First-principles data

Q: What does r2SCAN+rVV10 give for Ti substituting for Mn in MnCoNi2 (P4/mmm) (1 in 8) (remark: doubtful: it includes the strain energy of another functional's geometry)?
A: The substitution energy is -0.5 eV.

Task: estimate the PET-MAD-S 1.6 (machine-learned potential) result for vanadium at the Ta position in TaAs (No. 109) (1 of 18 replaced).
Answer: substitution energy 0.2 eV